Calculated properties

InHf6Sb (space group Pm-3), substitutional Bi on the Sb site (Bi(Sb)), substitution level 1/4 by GGA-PBEsol → density of states within about 0.4 eV of the Fermi level 1.068 states/eV per atom
MgTi2Ni3 (space group P4/mmm) by GGA-PBEsol → density of states within about 0.4 eV of the Fermi level 0.953 states/eV per atom
Cu3AsTe4 (space group I-42m), neutral As vacancy (V(As)), 32-atom host supercell by r²SCAN → density of states within about 0.4 eV of the Fermi level 0.531 states/eV per atom
AlZrHf2 (space group P4/mmm) by WC → density of states within about 0.4 eV of the Fermi level 0.820 states/eV per atom
BiIn2Sb3Te9 (space group Cm) by vdW-DF-C09 → density of states within about 0.4 eV of the Fermi level 0.222 states/eV per atom
Ti3Sn (space group Pm-3m), Be substituting for Sn, 1 in 8 by r²SCAN → density of states within about 0.4 eV of the Fermi level 1.310 states/eV per atom
CaIr2SiGe (space group I4mm), neutral Ca vacancy, 25-atom cell by r²SCAN → density of states within about 0.4 eV of the Fermi level 0.323 states/eV per atom
Y4CSeS2 (space group P2/m) by LDA → density of states within about 0.4 eV of the Fermi level 0.289 states/eV per atom
PbSn3Pt12 (space group Im-3m) by GGA-PBEsol → density of states within about 0.4 eV of the Fermi level 0.338 states/eV per atom, energy of mixing from Pt3Sn and Pt3Pb in the Pm-3m structure 0.939 meV/atom
Nb2Ti2ZrN5 (space group I4mm) by optPBE-vdW → density of states within about 0.4 eV of the Fermi level 0.417 states/eV per atom
In2Mg (space group C2/c), substitutional Li on the Mg site (Li(Mg)), substitution level 1/8 by HSE06 → density of states within about 0.4 eV of the Fermi level 0.358 states/eV per atom
TiW3Ta2C6 (space group P4mm), substitutional N on the C site (N(C)) (next to 4 Ta and 2 W), substitution level 1/24 by r²SCAN → density of states within about 0.4 eV of the Fermi level 0.375 states/eV per atom
Y3Mg5 (space group Cmmm), substitutional Ca on the Mg site (Ca(Mg)) (site 3 of 3), substitution level 1/20 by r²SCAN+SOC → density of states within about 0.4 eV of the Fermi level 0.786 states/eV per atom
GaRu3Ti2 (space group P4/mmm), neutral Ga vacancy (V(Ga)), 24-atom host supercell by r²SCAN+SOC → density of states within about 0.4 eV of the Fermi level 0.594 states/eV per atom
B2 osmium monosilicide, substitutional Ru on the Os site (Ru(Os)), substitution level 1/16 by WC → density of states within about 0.4 eV of the Fermi level 0.157 states/eV per atom
Ni5Co4Fe3 (space group P2/m) by BEEF-vdW → density of states within about 0.4 eV of the Fermi level 0.819 states/eV per atom, spin polarisation near the Fermi level -53.80 %, largest spin moment on one atom 2.714 μB
CuWTi2 (space group P4/mmm), neutral Ti vacancy (V(Ti)), 32-atom host supercell by r²SCAN → density of states within about 0.4 eV of the Fermi level 0.955 states/eV per atom
SnInAg8Au2 (space group P-1) by GGA-PBEsol → density of states within about 0.4 eV of the Fermi level 0.289 states/eV per atom, energy of mixing from AuAg4In and AuAg4Sn in the C2/m structure 0.353 meV/atom
Mo3Cu4Al4 (space group Cm), Co substituting for Cu (site 4 of 4), 1 in 12 by HSE12s+SOC → density of states within about 0.4 eV of the Fermi level 0.348 states/eV per atom
ZnZr2Mg2 (space group I4/mmm) by r²SCAN → density of states within about 0.4 eV of the Fermi level 0.699 states/eV per atom, shear modulus (Hill average) 35.15 GPa, Young's modulus (Hill average) 90.43 GPa, elastic constant C11 103.8 GPa, elastic constant C12 59.06 GPa, elastic constant C13 55.93 GPa
A15 IrMo3, substitutional Pb on the Ir site (Pb(Ir)), x_Pb = 6.25% by r²SCAN → density of states within about 0.4 eV of the Fermi level 1.046 states/eV per atom
Pt5Se6Te4 (space group P-1), neutral Pt on the Te site (Pt(Te)) (site 1 of 2), 30-atom host supercell by r²SCAN+SOC → density of states within about 0.4 eV of the Fermi level 0.253 states/eV per atom
Fe3Al (space group Immm) by GGA-PBEsol → density of states within about 0.4 eV of the Fermi level 1.044 states/eV per atom, spin polarisation near the Fermi level -18.71 %, shear modulus (Hill average) 86.21 GPa, Young's modulus (Hill average) 224.2 GPa, largest spin moment on one atom 2.353 μB, Poisson's ratio (Hill average) 0.300 [experiment: Fe3Al (D03, Fm-3m): Young's modulus = 141 GPa (298 K); Fe3Al (phase not stated): ordered moment = 2.18 μB (for Fe, 0 K, site D)]
Cu4Pd2Ca2P5 (space group I4/mmm), neutral Pd vacancy (V(Pd)), 26-atom host supercell by HSE06 → density of states within about 0.4 eV of the Fermi level 0.225 states/eV per atom